Crystal; Method; Remark; Log10 of an upper bound on the rate constant in cm³ molecule⁻¹ s⁻¹ (100 °C, high-pressure limit); Log10 of an upper bound on the rate constant in cm³ molecule⁻¹ s⁻¹ (200 °C, high-pressure limit); Log10 of an upper bound on the rate constant in cm³ molecule⁻¹ s⁻¹ (300 °C, high-pressure limit); Log10 of an upper bound on the rate constant in cm³ molecule⁻¹ s⁻¹ (400 °C, high-pressure limit)
the gas-phase ligand exchange HfH3I + SiH4 → HfH4 + SiH3I; collision-limit rate theory on r²SCAN-D4//ωB97X-D3(BJ); "not checked against measurements; no saddle was found, and the real rate may be far lower"; -28.1; -24.1; -21.6; -19.7
the gas-phase ligand exchange VOCl3 + AlI3 → VOCl2I + AlClI2; collision-limit rate theory on PBE0-D3(BJ)//ωB97X-D3(BJ); "not checked against measurements; no saddle was found, and the real rate may be far lower"; -9.7; -9.7; -9.6; -9.6
gas-phase reaction NiCl2 + CH3CH(CH3)OH → Ni(CH3CH(CH3)O)Cl + HCl; collision-limit rate theory on r²SCAN-D4//ωB97X-D3(BJ); "the same calculation in ωB97M-V missed its lab check on rates; no saddle was found, and the real rate may be far lower"; -15.2; -14.0; -13.2; -12.6
homogeneous gas reaction in which RhH(PF3)3 oxidatively adds SiH2Cl2 to afford RhH2(SiHCl2)(PF3)3; collision-limit rate theory on PW6B95-D3(BJ)//ωB97X-D3(BJ); "the same calculation in ωB97M-V missed its lab check on rates; no saddle was found, and the real rate may be far lower; may be far slower at low pressure"; -9.6; -9.6; -9.5; -9.7